| crystal | functional | remark | thermochemical threshold at 0 K [eV] |
|---|---|---|---|
| gas-phase ion-pair formation e⁻ + AlMe2(nBu) → AlMe(nBu)⁺ + CH3⁻ + e⁻ | PBE0-D3(BJ)//ωB97X-D3(BJ) | not checked against measurements | 9.12 |